First-principles data

Formula & Space group & System & Functional & Result \\
\hline
MgHfNiZn & F-43m & - & LDA & average DOS within approximately ±0.2 eV of the Fermi level 0.554 states/eV per atom; mean magnitude of the group velocity on the Fermi surface 4.021 10⁵ m/s \\
BaRh2Zn & R-3m & - & HISS+SOC & average DOS within approximately ±0.2 eV of the Fermi level 0.306 states/eV per atom; mean magnitude of the group velocity on the Fermi surface 6.122 10⁵ m/s \\
Ti2RuAu & P4/mmm & (110) surface, 6.4 Å film & r²SCAN+SOC & average DOS within approximately ±0.2 eV of the Fermi level 0.831 states/eV per atom \\
TiTaNiAu (110) & P4mm & t_film = 6.7 Å & HISS & average DOS within approximately ±0.2 eV of the Fermi level 0.464 states/eV per atom \\